Simulation summary

[r2SCAN with a full core hole] a-In–Ga–Zn–O with cation ratio In:Ga:Zn = 1:3:2, O atom (neighbours Zn at 1.96 Å (which has 5 O), Zn at 2.05 Å (5 O), Zn at 2.05 Å (5 O), In at 2.11 Å (6 O)), quenched sample no. 3, free of defects, convolved with a 1 eV broadening function, energies calibrated on the observed peak of ZnO (remark: not checked against measurements; a learned potential made the glass): oxygen K-edge photoabsorption cross section at peak 1 of 3 = 1.13 Mb, absolute height of the 2nd of 3 peaks in the oxygen K-edge absorption spectrum = 0.59 Mb, O K-edge NEXAFS cross section at the 3rd of 3 maxima = 0.76 Mb